Computed values

We ran LDA on GaAlAsSb (space group P3m1) (+0.8% uniaxial strain along [0001]) and found that its ΔE vs. the undeformed cell is 0.656 meV atom⁻¹ and its σ_uniaxial (tensile > 0) is 1.027 GPa.

We ran PBE on MnFe2 (space group P-3m1) (ε_biax = -4.5% in the (0001) plane) (remark: doubtful: the cell isn't fully relaxed) and found that its ΔE vs. the undeformed cell is 97.03 meV atom⁻¹ and its mean in-plane stress σ∥ (positive = tensile) is -38.02 GPa.

We ran PBE on Cd5SeTe4 (space group R3m) (+1.6% biaxial strain in the (0001) plane, other dimensions held) and found that its ΔE vs. the undeformed cell is 4.675 meV atom⁻¹ and its mean in-plane stress σ∥ (positive = tensile) is 1.279 GPa.

When t-tellurium (-4.5% uniaxial strain parallel to [1-100]) is calculated with PBEsol+D4, the ΔE vs. the undeformed cell is 7.656 meV atom⁻¹ and the σ_uniaxial (tensile > 0) is -1.763 GPa.